Calculated properties

formula, space group, theory, electron effective mass [m_e]
cubic K2SiF6, Fm-3m, PBEsol+D3, 0.56